When PbZn31S32 (P-43m) is calculated with DFT (r2SCAN), the V/N is 20.0 Å³/atom.